Simulation summary

BiVO3 (#160) / DFT-PBE / formation energy from the elements: -1.6 eV/atom
Hf5MnSn3 (#193) / DFT-PBE / formation energy from the elements: -0.3 eV/atom
SnGe4SeTe4 (R3m) / MACE-MPA-0 (machine-learned potential) (remark: doubtful: it includes the strain energy of another functional's geometry) / formation energy from the elements: -0.2 eV/atom
La2MnAl8 (#123) / MACE-MPA-0 (machine-learned potential) / formation energy from the elements: -0.3 eV/atom